Simulation summary

crystal; space group; functional; average electron effective mass [mₑ]
SrSeS; Ima2; r2SCAN; 0.53
NbNBr2; Imm2; r2SCAN+rVV10; 1.13
YP8I3; P-1; r2SCAN+rVV10; 0.23
V2O5; Cmcm; r2SCAN+rVV10; 0.38
MgMnBr5; P1; r2SCAN+rVV10; 2.94
HgMoO4; I4_1/a; r2SCAN; 0.61
Ga4Al2O9; C2/m; r2SCAN; 0.34
SrZn4O5; Amm2; r2SCAN; 0.28